DFT results

According to DFT-PBEsol, the band of the Mo-C stretch of CH bonded to two C and Mo (mixed with the symmetric Mo-C stretch of CH bonded to two C and two Mo; one mode per cell) at the reacting site after the step C5H5* → C5H4* + H* (earlier: Cp is adsorbed alone) on adsorbate-free Mo(110) (in-plane cell area of 1.1 nm²) (remark: not checked against measurements; the product may have lower forms) has an absolute IR intensity A per cell (E-field perpendicular to the surface) of 0.9 km/mol. At the r2SCAN ΔSCF on r2SCAN+rVV10 geometries level, a V atom (in Cl2OV; bonded to O and 2 Cl, and to Si of the surface) of the adsorbed product of the step Si-H* + VOCl3 → Si-VOCl2* + HCl on 2×1-reconstructed Si(100) slab with both atoms of every dimer singly H-terminated (surface coverage 0.85 nm⁻²) (remark: its lab check passed, but had no case like this; its calibration, in a metal, may not carry over; the product may have lower forms; less sure, as electrons probably drifted into a level that the hole pulls down; less sure for a transition metal in a compound) shows a V 2p3/2 BE (vs. E_vac of the adsorbate-free surface, one-point calibration to experiment) of 519.79 eV. According to DFT (r2SCAN), Vac_Hf-Hᵢ in monoclinic hafnia [P2₁/c] (overall spin moment 1 μB when the defect charge is -2, 0 μB when it is -3) (remark: one charge is never the lowest (negative U); this method missed its lab check) has an ε(3−/2−) − Ev of 0.83 eV and an Ec − ε(3−/2−) of 3.76 eV. At the DFT (r2SCAN) level, an O atom (bonded to 3 Zn; to 4 Zn without the defect; 2.17 Å from the defect) at an O vacancy (charge +2; the missing O was bonded to 4 Zn; nearest metals Zn at 1.9 Å, Zn at 2.1 Å, Zn at 2.4 Å, Zn at 2.9 Å and Zn at 2.9 Å) in amorphous oxide of In and Zn in the atomic ratio 1:3 (remark: such values missed their lab check; a learned potential made the glass) shows a nuclear quadrupole coupling constant C_Q of ¹⁷O of 3.58 MHz and a η (EFG) of 0.81. According to ωB97X-D3(BJ), gaseous Cu(dmae)2 (name: bis(2-dimethylaminoethoxo)copper) has a net atomic charge of copper in the Hirshfeld scheme of 0.57 e, a Hirshfeld charge on each 2-dimethylaminoethoxo ligand of -0.28 e, a Hirshfeld spin on Cu of 0.66 and a Hirshfeld spin population on each 2-dimethylaminoethoxo ligand of 0.17. At the r2SCAN + Landauer transport level, chlorine substituting for Al at the Σ3 (112)[11̄0] symmetric tilt grain boundary in L1₂ Al₃Sc (segregant areal density 0.61 nm^-2) (remark: this method missed its lab check on pure metals' clean boundaries; may not be converged) shows a solute-induced increase in specific grain boundary resistance of 0.12 fΩ m², a Sharvin-corrected specific resistance of 1.90 fΩ m², a mean electron reflectance of 51.6 % and an area-normalised Landauer conductance, G/A of 0.2718 ×10¹⁵ S/m². At the r2SCAN on r2SCAN+rVV10 geometries level, a surface O atom (bonded to H and Si, and to Al of the adsorbate; donating an H bond to O; level with the adsorbate-free surface's top heavy atom) beside intact adsorbed AlMe2Cl on α-quartz SiO₂(101̄0) surface with vicinal silanols at 7.6 per square nanometre (surface coverage 0.76 nm⁻²) shows a ground-state Bader charge of O of -1.58 e and a Bader charge of O with the core hole (hole charge included) of -0.93 e. At the DFT (r2SCAN) level, S-doped GaP (F-43m, 3.9×10²⁰ cm⁻³, 1.56% of P sites substituted) (periodic charge-neutral doping, pristine r2SCAN lattice constants, SOC not included) (remark: not checked against measurements) shows a ΔEV on doping (host-core aligned) of -0.031 eV, a retained spectral weight at the valence band maximum (VBM) of 98 %, a S contribution to the valence band maximum of 0.5 %, a CBM energy of the doped crystal relative to the pristine CBM, after alignment at the host cores of -0.038 eV, a remaining spectral weight at the bottom of the conduction band of 91 % and a S contribution to the conduction band minimum of 2.7 %. According to rev-vdW-DF2, the reaction Al(C2H5)(dmap)* → Al(dmap)* + C2H5* on Al-terminated NiAl(100) (dmap: 1-dimethylamino-2-propoxide) (remark: this method puts whole depositions too far uphill) has a reaction energy for separately adsorbed reactants and products of -0.28 eV. According to DFT (r2SCAN), Cl_O-doped Zn₂SnO₄ (P₄₁₂₂) at 6.25% site fraction, 3.1×10²¹ Cl/cm³ (periodic array of neutral dopants, site beside 3 Zn and 1 Sn, at the undoped r2SCAN lattice, no spin-orbit coupling) (remark: not checked against measurements) has a Fermi level relative to the conduction band minimum in the rigid-band model of the undoped host with the same number of electrons of 1.912 eV and a DOS(EF) of the pristine host under equivalent rigid-band electron doping of 3.6e+21 per eV per cm³. According to hybrid DFT (HSE06), Pb_Al in zinc-blende aluminum phosphide [F4̄3m] (remark: spin-orbit coupling matters here, and is left out; this method missed its lab check) has an ε(0/+) − Ev of 1.95 eV and an Ec − ε(0/+) of 0.33 eV. According to hybrid DFT (HSE06), F_O-Hᵢ in hafnon (hafnium silicate) (charge +1, spin 1/2, about C1 symmetry, nucleus: O with 1 Si at 1.64 Å and 2 Hf at 2.14 to 2.27 Å, 2.19 Å from the atom with the most spin) (remark: this charge is never the stable one) has a ¹⁷O principal hyperfine coupling constant (smallest in magnitude) of -17.0 MHz, an intermediate-magnitude principal value of the ¹⁷O hyperfine tensor of -17.1 MHz, a ¹⁷O principal hyperfine coupling constant (largest in magnitude) of -40.1 MHz and a core spin-polarisation contribution to A_iso(¹⁷O) of 5.75 MHz. According to PBE0-D3(BJ)/SMD//B3LYP-D4, the aqueous cleavage of the Si-O bond of Si(OSiH3)3-OH (a cluster model of SiO2) by water (helped by F⁻) (3 further explicit waters, etchant at 1 mol/L, an alternative to the lowest path found, associative path) (remark: this method missed its lab check) has a ΔG‡ at 25 °C (maximum rise in G from the reactants or any prior minimum) of 73.3 kJ/mol. According to hybrid DFT (HSE06), Cu_Ge in germanium (at the measured lattice, charge -1, spin 1, about C3v symmetry, nucleus: Ge with 1 Cu at 2.35 Å and 3 Ge at 2.44 to 2.46 Å, 2.35 Å from the atom with the most spin, mean of 3 alike) (remark: the ground state is unsure; probably depends on the cell's size; sensitive to the k-mesh; the isotropic part lacks core polarization) has a ⁷³Ge Fermi contact hyperfine interaction of -33.4 MHz and a uniaxial part (A∥ − A_iso)/2 of the Ge-73 hyperfine tensor of -5.02 MHz. According to optB88-vdW//rev-vdW-DF2, the reaction Ti(N(CH3)2)2Cl2* + H* → Ti(N(CH3)2)Cl2* + HN(CH3)2* on Si-terminated C49-TiSi2(021) (axes a < c < b) (remark: this method puts whole depositions too far uphill) has a reaction energy for separately adsorbed reactants and products of 0.11 eV. According to HSE06 ΔSCF on r2SCAN+rVV10 geometries, a Cl atom (in ClH2Si; bonded to Si, and to Zr of the surface) of the adsorbed product of the step O-H* + SiH2Cl2 → O-SiH2Cl* + HCl on OH-terminated m-ZrO₂(1̄11) (4.5 bridging OH nm⁻²) (surface coverage 0.75 nm⁻²) (remark: not checked against measurements; the product may have lower forms) has a Cl 2p3/2 XPS chemical shift referenced to the Cl atom bonded to Si in the free SiH₂Cl₂ molecule of -3.08 eV. According to PBEsol on HSE06 geometries, Ca_Al-Ti_Al in aluminum nitride (charge -1, spin 1/2, about Cs symmetry, nucleus: Al with 4 N at 1.86 to 1.90 Å, 3.15 Å from the atom with the most spin, mean of 2 alike) has an e²qQ/h of ²⁷Al of 2.23 MHz and a Voronoi spin population of the atom of 0.007 electrons. At the transition-state theory on r2SCAN+rVV10 level, one Ar atom in amorphous Ta3N5 (remark: not checked against measurements; a learned potential made the glass; uncertain by an order of magnitude or more; a real film may be far more permeable; in some cells a lower path may be missing, or what the saddle joins is unconfirmed, or the barrier is only a lower bound for its path) shows a log10 P (P in mol m⁻¹ s⁻¹ Pa⁻¹, dilute gas, 25 °C, median of 5 cells) of -111.3, a log10 P (P in mol m⁻¹ s⁻¹ Pa⁻¹, dilute gas, 200 °C, median of 5 cells) of -75.5 and a log10 P (P in mol m⁻¹ s⁻¹ Pa⁻¹, dilute gas, 400 °C, median of 5 cells) of -57.3. At the HSE06 on r2SCAN geometries level, substitutional Ti on the Ga site at the Ga-core 90° Shockley partial in gallium arsenide [F4̄3m] (Burgers vector 1/6⟨112⟩, line along ⟨110⟩, glide plane (111), core structure: glide set, with the double-period reconstruction, one defect per 16.0 Å of line) (remark: not checked against measurements) shows a lowest-formation-energy charge state in the dislocation core, EF at midgap of 0.00 e, a lowest-formation-energy charge state in the bulk crystal, EF at midgap of 0.00 e, a (+1/0) transition level above the bulk valence band maximum for the defect in bulk material of 0.29 eV and a (0/-1) transition level above the bulk valence band maximum for the defect in bulk material of 1.17 eV. At the DFT (r2SCAN) level, the 13 O atoms (those within 4 Å of the defect) at an O vacancy holding one H (charge -1; as H on metal; the missing O was bonded to 2 In, 1 Ga and 1 Zn; nearest metals Zn at 1.9 Å, In at 2.3 Å, In at 2.3 Å, Ga at 2.5 Å and In at 3.4 Å) in amorphous oxide with a metal composition of In:Ga:Zn = 1:2:1 (remark: not checked against measurements; a learned potential made the glass; it may ionize in a larger cell; metals trap two of the electrons, and in HSE06 such forms are almost never as stable as charge +1; without the cell's charged background, about 0.2 eV higher per unit of positive charge) shows an average defect-induced change in the initial-state O 1s binding energy of the same atoms of -0.10 eV. At the hybrid DFT (HSE06) level, an N vacancy with added F near the interface of Si₃N₄ on the polar faces of GaN (interface 1, GaN (0001) (Ga face)/amorphous Si₃N₄, d = 5.1 Å into the Si₃N₄) (remark: one site in one model; shallow levels aren't counted; includes a wider rearrangement of the stack) shows an energetically favoured charge state with EF at the top of the GaN valence band of 2 e and a thermodynamically stable charge state at EF = E_CBM in GaN of 0.00 e. At the r2SCAN+rVV10//rev-vdW-DF2 level, the reaction HCl* → Cl* + H* on Al/Ir-terminated IrAl(110) precovered with 7.8 Cl per nm² (in-plane cell area 1.02 nm²) (remark: the same calculation in rev-vdW-DF2 missed its lab check on clean surfaces' barriers; the layer rearranges into a higher form than its reference, and a lower one may exist; the barrier may be too high, as the path starts above the reactants' lowest state) shows a reverse activation barrier from the separately adsorbed products of 0.97 eV. At the r2SCAN+rVV10 level, hafnium disulfide [P3̄m1] (1T polytype, shear on the (0001) plane along [11̄00], all other stress components relaxed) (remark: the indices depend on the axes' setting, which may be turned 180° about c from the usual one) shows a shear force per unit deformed area at 10.5% shear strain of 0.43 GPa and a shear force per unit deformed area at 14% shear strain of 0.35 GPa. At the HSE06 on r2SCAN geometries level, a Ga atom (bonded to 4 O; 3.45 Å from the defect) at an O vacancy with one H 2.5 Å away (charge -1; as H on metal; the missing O was bonded to 3 Ga; the metals nearest to the vacant site are Ga at 1.1 Å, Ga at 1.6 Å, Ga at 2.5 Å, Ga at 3.1 Å and Ga at 3.4 Å) in amorphous Ga₂O₃ (a-Ga₂O₃) (remark: such values missed their lab check; a learned potential made the glass; metals trap two of the electrons) shows a nuclear quadrupole coupling constant C_Q of ⁷¹Ga of 27.1 MHz. According to DD-r2SCAN, Hᵢ in zircon (ZrSiO₄) (overall spin moment 0 μB when the defect charge is +1, 1 μB when it is 0) (remark: one charge is never the lowest (negative U); such barriers missed their lab check, and real ones can be far lower) has a Marcus activation energy for electron capture by the defect in charge state +1 of 0.03 eV. At the PBEsol on r2SCAN geometries level, Al on W's site (in the electrode's outer plane; nearest its centre are Al at 0.0 Å, O at 1.8 Å and W at 2.6 Å) in a stack of W(110)–amorphous HfO₂–W(110) junction with O added at an areal density of 6.2 nm⁻² (remark: atoms' shifts narrowly missed their lab check; one small model of the interface; the stack has a lower, rebuilt form) shows an initial-state shift in the 1s binding energy of one oxygen atom caused by the defect centered 2.8 Å away of -0.51 eV, an initial-state shift in the 4f binding energy of one tungsten atom caused by the defect centered 2.9 Å away of -0.08 eV, an initial-state shift in the 4f binding energy of one tungsten atom caused by the defect centered 3.0 Å away of 0.02 eV, an initial-state shift in the 4f binding energy of one tungsten atom caused by the defect centered 3.1 Å away of 0.04 eV, an initial-state shift in the 1s binding energy of one oxygen atom caused by the defect centered 3.2 Å away of 0.11 eV and an initial-state shift in the 1s binding energy of one oxygen atom caused by the defect centered 3.3 Å away of -0.04 eV. According to r2SCAN+rVV10 with HSE06 band edges, interstitial Ar in In3AlAs4 [P-43m] (an ordered alloy, in the growth that favours it most, with chemical potentials relative to the elements of 0 eV for Ar) (remark: a lower state may be missing; the defect may not keep this charge in a larger cell; not checked against measurements) has a defect formation energy of the +3 charge state for EF at the valence band edge of 3.84 eV. According to DFT-PBEsol, substitutional Sn (for Cu) at the Al-terminated θ-CuAl₂ (001) ‖ TiN (001) coincidence-site interface (solute coverage 1 atom per 0.72 nm², 1:4 coincidence cell, 0° rotation, TiN strained 0.3% and 0.3%) (remark: the same calculation in r2SCAN missed its lab check; an idealized interface, with no sites tried inside the TiN) has a Rice-Wang change in work of separation per solute atom, solute on the CuAl₂ fracture surface (negative if embrittling) of -1.43 eV. At the LAK on r2SCAN geometries level, an O atom (bonded to 2 Ga; 1.42 Å from the defect) at interstitial H (charge +1; as a hydroxyl; nearest metals Ga at 2.3 Å, Ga at 2.5 Å, In at 2.5 Å, Ga at 2.6 Å and Ga at 3.0 Å) in amorphous oxide of In and Ga in the atomic ratio 1:5 (remark: such values missed their lab check; a learned potential made the glass) shows a nuclear quadrupole coupling constant C_Q of ¹⁷O of -4.66 MHz. According to DFT (r2SCAN), a Ga atom (bonded to 5 O; 3.84 Å from the defect) at an O vacancy (charge 0; the missing O was bonded to 4 Zn; nearest metals Zn at 1.6 Å, Zn at 1.7 Å, Zn at 1.8 Å, Zn at 1.8 Å and Ga at 3.5 Å) in amorphous In-Ga-Zn oxide (In:Ga:Zn = 1:1:4) (remark: not checked against measurements; a learned potential made the glass; with the core hole its sign may differ) has an initial-state ΔBE(Ga 1s) vs. the Ga mean in the defect-free film of 0.18 eV and a ΔEB(Ga 1s, initial state) with respect to the same site in the defect-free cell of 0.01 eV. At the DFT (r2SCAN) level, interstitial O near the interface of SiO2 on 4H-SiC(11-20) (0.6 Å into the amorphous SiO2 from interface 1, bonded to 2 Si at charge +2, bonded to 2 Si at charge -2) (remark: one site in one model; shallow levels aren't counted; its rebonding leaves an atom further out short of a bond; the defect moves or rebonds away from this site; its depth differs with its charge) shows a lowest-formation-energy charge state with the Fermi level at the valence band edge of 4H-SiC of 2 e and an equilibrium charge state at EF = EC in 4H-SiC of -2 e. At the RPBE on rescaled r2SCAN geometries level, a free-standing 1.9 nm thick (10-10) film of Pt2Al3 [P-3m1] (16 atomic layers, both faces Al-terminated) (remark: this method missed its lab check on elements' work functions) shows a work function of 3.82 eV.